Computed values

the AgMg(110)–ζ-Fe2N-structured Mo2C(111) interface was studied in r²SCAN+rVV10, where its work of separation equals 2.34 J/m², its work of adhesion (at most twice the metal's surface energy) equals 2.18 J/m², its contact angle equals 0 degrees and its spacing equals 1.83 Å.
the Cu(001)–Ca-terminated orthorhombic perovskite-structured CaSnO3(010) interface was studied in r²SCAN+rVV10 (remark: this method failed a lab check: a work of adhesion's change between two substrates), where its work of separation equals 1.04 J/m², its work of adhesion (at most twice the metal's surface energy) equals 1.04 J/m² and its contact angle equals 119 degrees.